DFT-r2SCAN predicts that Cu substituting for Co at the coincidence interface of Si-terminated CoSi2(111) with Ta-terminated WC-type TaN(0001) (one impurity atom per 0.86 nm², near-coincidence match of 7:12 surface cells, in-plane rotation 10.9°, misfit accommodated by straining TaN -2.2% and -2.2%) (remark: not checked against measurements; an idealized interface, with no sites tried inside the TaN) has a segregation energy from a substitutional site in bulk CoSi2 (negative if bound) (most stable site) of 0.09 eV.